First-principles data

gas-phase formation of W(CH$_{3}$)F$_{5}$ and Al(CH$_{3}$)$_{2}$F from WF$_{6}$ and Al(CH$_{3}$)$_{3}$ via ligand exchange by ωB97M-V//ωB97X-D3(BJ) (remark: not checked against measurements) => enthalpic barrier at 298 K from infinitely separated reactants along the singlet reaction path 20.8 kJ/mol
amorphous SiO$_{2}$ bearing 4.1 OH groups per square nanometer, surface O atom (bonded to Si, and to Zr of the adsorbate; accepting 2 H bonds from O; 0.4 Å below the adsorbate-free surface's top heavy atom; one of 2 alike) beside reacted Zr(NMe2)4 (turned into C8H26N4Zr (with H2 from the slab, on O)), coverage 0.69 per nm² by r2SCAN+rVV10 (remark: one small patch, and a learned potential made the glass; the surface is metastable, as it has a lower form; other products may be lower) => internuclear distance of the oxygen-silicon bond 1.60 Å, O(surface)-Zr(adsorbate) bond distance 2.35 Å, shortest d(H···A) of the accepted O–H···A hydrogen bonds 1.58 Å
wet-etch step in which HF and H$_{3}$O⁺ in water jointly break the Si-O bond of the SiO$_{2}$ cluster model SiF$_{3}$-OSi(OH)$_{2}$F, 3 further explicit waters, etchant at 1 mol/L, its parts already together, associative path by ωB97M-V/SMD//B3LYP-D4 (remark: this method missed its lab check) => electronic energy of the adduct (third intermediate) referenced to the infinitely separated reactants -63.8 kJ/mol, electronic energy of the fourth transition structure (breaking of the Si–O bond) measured from the reactants at infinite separation -53.2 kJ/mol, E$_{elec}$(PC) rel. to isolated reactants -54.8 kJ/mol
CH$_{2}$NC(CH$_{3}$)NC_ads on ruthenium (10$\bar{1}$5) by r2SCAN+rVV10//rev-vdW-DF2 (remark: the same calculation in rev-vdW-DF2 missed its lab check) => formation energy relative to CH$_{4}$(g), NH$_{3}$(g) and H$_{2}$(g) 3.93 eV
clean Si$_{0.75}$Ge$_{0.25}$(001)-(2×1) strained to Si (−1.0%), reaction SiH2Cl2(g) → SiHCl2* + H* (dissociative adsorption; SiHCl2 goes to the Ge atom and H to the Si atom) at the two atoms of one dimer (bare Si and bare Ge), 2.36 nm² cell by r2SCAN+rVV10 (remark: one random arrangement of the alloy) => new Si-Ge bond length in the product 2.37 Å, new H-Si bond length in the product 1.49 Å
O vacancy at the 180° domain boundary on the (100) plane in polar Pca2₁ Hf$_{0.5}$Zr$_{0.5}$O$_{2}$, with the tetragonal pattern reversed and the polar layers in register, cations ordered in planes that alternate along c, charge +2, defect at (0.25, 0.25, 0.25) of the non-polar parent's cell, 4-fold O site, one defect per 51 Å² of wall by HSE06 on r2SCAN+rVV10 geometries (remark: not checked against measurements; uncorrected for its images' field, which can attract the wall) => unsigned energy difference of the defect between the two domains 0.054 eV
HZO in P2$_{1}$, carbon-for-hafnium substitution, an ordered alloy, with the pure elements as reservoirs by HSE06 (remark: a hybrid suits this metal reservoir poorly; not checked against measurements) => formation energy at the VBM for charge state -2 17.52 eV, formation energy at the VBM for charge state -4 27.37 eV
H-passivated Si(110) with a single H bonded to every outermost Si atom, reaction Si-H* + BCl3 → Si-BCl2* + HCl, 1.25 nm² cell, gas at 10 Pa by transition-state theory on HSE06-D3(BJ)//r2SCAN+rVV10 (remark: r2SCAN+rVV10 missed its lab check on sticking probabilities; with estimated vibrations) => common logarithm of the net per-site reaction rate in s⁻¹ at 150 °C, competition from other reactions ignored -18.6, common logarithm of the net per-site reaction rate in s⁻¹ at 250 °C, competition from other reactions ignored -15.0, common logarithm of the net per-site reaction rate in s⁻¹ at 350 °C, competition from other reactions ignored -12.5, common logarithm of the net per-site reaction rate in s⁻¹ at 450 °C, competition from other reactions ignored -10.7
chromium-doped tetragonal ZrO$_{2}$ (space group P42/nmc) with Cr on 6.25% of its cation sites and compensating vacancies on 1.56% of its O sites, stress-free, one quasi-random Zr30Cr2O63 cell by LDA (remark: not checked against measurements) => theoretical band-gap energy (counting any defect levels) 0.6 eV
indium gallium oxide (amorphous, 1 In per 2 Ga), Ga atom (bonded to 4 O; 3.19 Å from the defect) at interstitial H (charge -1; as a hydroxyl; nearest metals Ga at 2.5 Å, In at 2.6 Å, Ga at 2.6 Å, In at 2.8 Å and Ga at 2.9 Å) by r2SCAN (remark: not checked against measurements; a learned potential made the glass; metals trap two of the electrons, and in HSE06 such forms are almost never as stable as charge +1; includes a lasting rearrangement of the glass; without the cell's charged background, about 0.2 eV higher per unit of positive charge; with the core hole its sign may differ) => initial-state ΔBE(Ga 1s) vs. the Ga mean in the defect-free film 0.28 eV, Ga 1s binding energy shift without final-state effects, relative to the same atom in the absence of the defect 0.17 eV
AlN(10-10), with one NH2 on each top Al and one H on each top N, band of the rock of CH2 bonded to C and N (mixed with the rock of CH3 bonded to C; the lower in wavenumber of 2 such; one mode per cell) at the reacting site after the step N-H* + Hf(NEtMe)4 → N-Hf(NEtMe)3* + HNEtMe, 0.9 nm² cell by rev-vdW-DF2 (remark: not checked against measurements; the product may have lower forms) => surface-normal component of the infrared intensity per cell 14 km/mol
the gas-phase dissociation HfF4(NCMe)⁺ (rearranged) → HfF3(NCMe) + F⁺, NCMe: acetonitrile by ωB97M-V//ωB97X-D3(BJ) (remark: not checked against measurements) => fragmentation energy at 0 K 12.88 eV